| Compound | Space group | Functional | Result |
|---|---|---|---|
| BaSrTeS | R3m | r²SCAN+rVV10 | hole effective mass in the ab plane 0.67 m₀; hole effective mass along c 1.3 m₀ |
| C17H17BrN2 | P-1 | r²SCAN+rVV10 | effective mass m_n* for electrons 10° away from the a axis 3.9 m₀; effective electron mass at 14° to the ab-plane normal 5.4 m₀; electron effective mass m* along a direction tilted 5° from the reciprocal axis b* 6.6 m₀ |
| PbSnCl6 | #148 | r²SCAN+rVV10 | conduction-band effective mass 1.60 m₀ |
| Ba2AuZn3Al4 | #115 | r²SCAN | per-atom electron population of the occupied Al(3p) states 2.9; mean energy of the filled aluminum 3p states measured from the Fermi level -2.34 eV |
| Na2BiCuF8 | #2 | r²SCAN+U | energy above hull (E_hull) 86 meV per atom; theoretical density 4.95 g/cm^3; formation energy E_f calculated with spin–orbit coupling (SOC) -2.330 eV/atom |
| Sr3YPd8 | #160 | r²SCAN | bulk resistivity times mean free path along the axis where the product is largest 23.0 ×10⁻¹⁶ Ω m² |
| Ba4TeS3 | Cmmm | r²SCAN+rVV10 | hole effective mass along c 0.38 m₀; hole mass along the a-axis 0.86 m₀; m_h* along b 4.0 m₀ |
| Mg3Zr2 | R-3m | r²SCAN | perceptual lightness L* 88; color coordinate a* 0.00; CIE b* 5; colour coordinate C* (CIELAB) 5 |